Calculations on a Zr(Al) center in alpha-Al2O3 (electrically neutral, paramagnetic with 1 unpaired e⁻) with PBEsol (remark: sensitive to a small gap between the defect's levels) yield a k_stretch(Zr–O) for the nearest O of 16.2 eV/Å², a radial Zr–O force constant kr (2nd closest neighbouring O atom) of 13.5 eV/Å², a spring constant for stretching between zirconium and the 3rd closest oxygen atom of 12.3 eV/Å², a Zr–O stretching force constant for the 4th nearest O atom of 7.0 eV/Å², a Zr–O stretching force constant for the 5th nearest O atom of 4.1 eV/Å² and a Zr–O stretching force constant for the 6th nearest O atom of 6.1 eV/Å².
Calculations on a Zn atom (with a share of the trapped electrons; neighbours O at 1.97, 2.02 and 2.18 Å; nearest metal Zn at 2.45 Å; 1.6 Å from the defect) at an O vacancy with one H 3.9 Å away (charge -1; as H on metal; the missing O was bonded to 1 Ga and 3 Zn; the metals nearest to the vacant site are Zn at 1.5 Å, Zn at 1.6 Å, Zn at 1.8 Å, Zn at 2.0 Å and Zn at 3.3 Å) in amorphous Ga-Zn mixed oxide with a molar Ga-to-Zn ratio of 1:2 with LAK on r2SCAN geometries (remark: such values missed their lab check; a learned potential made the glass; metals trap two of the electrons, and in HSE06 such forms are almost never as stable as charge +1) yield a ⁶⁷Zn NMR quadrupolar coupling parameter C_Q of -21.5 MHz and an asymmetry parameter of the nuclear quadrupole interaction of 0.75.
Calculations on F migration by the interstitial mechanism in MoP (space group P-6m2) (in the slowest direction, within the (001) plane) with RPBE + harmonic transition-state theory on rescaled r2SCAN geometries and vibrations (remark: not checked against measurements) yield a log₁₀ D (D in m²/s) at 100 °C of -35.1, a log₁₀ D (D in m²/s) at 400 °C of -22.0, a log₁₀ D (D in m²/s) at 800 °C of -15.9, a diffusion Ea (local Arrhenius slope, 400 °C) of 2.19 eV and a log10 D0 (D0 in m²/s, T = 400 °C) of -5.6.
Calculations on an Au(Ga) center in zinc-blende GaP (space group No. 216) (charge -1, spin 1/2, about Cs symmetry, nucleus: P with 4 Ga at 2.36 to 2.38 Å, 7.69 Å from the atom with the most spin, mean of 2 alike) with DD-PBE0 on HSE06 geometries yield a spin density integrated over the atom's Voronoi cell of 0.024 electrons.